Calculated properties

According to DFT-r2SCAN, CdHgZn3Se5 in R3m (remark: doubtful) has an orientation-averaged phonon thermal conductivity at 300 K of 1.918 W/(m K) and an average κL at 300 K (isotopically pure) of 1.966 W/(m K).
At the PET-MAD-S 1.6 (machine-learned potential) level, InGa3P2As2 in R3m shows an orientation-averaged phonon thermal conductivity at 300 K of 18.73 W/(m K), a lattice thermal conductivity κ⊥ (normal to c) at 300 K of 21.62 W/(m K), a κL,c(300 K) of 12.96 W/(m K) and an average κL at 300 K (isotopically pure) of 19.00 W/(m K).
At the PET-OMat-S (machine-learned potential) level, Ga2AlPAs2 in I-4m2 (at 2 GPa) shows an orientation-averaged phonon thermal conductivity at 300 K of 35.64 W/(m K), a lattice thermal conductivity κ⊥ (normal to c) at 300 K of 39.65 W/(m K) and an average κL at 300 K (isotopically pure) of 36.41 W/(m K).
According to PET-OMat-S (machine-learned potential), MgCdC2N4 in R-3m (1 + 1 superlattice) has an orientation-averaged phonon thermal conductivity at 300 K of 3.964 W/(m K), a lattice thermal conductivity κ⊥ (normal to c) at 300 K of 4.431 W/(m K), a κL,c(300 K) of 3.029 W/(m K) and an average κL at 300 K (isotopically pure) of 3.998 W/(m K).
At the PET-OMat-S (machine-learned potential) level, PNO in P-4 shows an orientation-averaged phonon thermal conductivity at 300 K of 27.89 W/(m K), a lattice thermal conductivity κ⊥ (normal to c) at 300 K of 31.54 W/(m K), a κL,c(300 K) of 20.60 W/(m K) and an average κL at 300 K (isotopically pure) of 27.91 W/(m K).
According to DFT-PBEsol, Hg5SSe3Te in Imm2 (remark: doubtful: two programs disagree under PBEsol; metallic, and in good metals electrons carry most of the heat; the lattice part leaves out scattering by electrons, so may be too high) has an orientation-averaged phonon thermal conductivity at 300 K of 0.524 W/(m K).
According to PET-MAD-S 1.6 (machine-learned potential), AlSb in F-43m has an orientation-averaged phonon thermal conductivity at 300 K of 48.25 W/(m K) and an average κL at 300 K (isotopically pure) of 49.71 W/(m K). In experiments on it, the thermal conductivity is 0.57 W/(cm K) (cubic, 300 K).
At the PET-OMat-S (machine-learned potential) level, Al2O3 in P6_3/mmc (at 8 GPa) shows an orientation-averaged phonon thermal conductivity at 300 K of 18.50 W/(m K), a lattice thermal conductivity κ⊥ (normal to c) at 300 K of 18.45 W/(m K), a κL,c(300 K) of 18.61 W/(m K) and an average κL at 300 K (isotopically pure) of 18.52 W/(m K). Experiment gives Al2O3 (corundum, R-3c) at ambient pressure a thermal conductivity of 0.3 W/(cm K), or 30 W/(m K) (in the basal plane, 298 K). Experiment gives Al2O3 (phase not stated) at ambient pressure a thermal conductivity of 40 W/(m K) (single crystal, 300 K). Experiment gives Al2O3 (sapphire, R-3c) at ambient pressure a thermal conductivity of 0.42 W/(cm K) (single crystal, along c).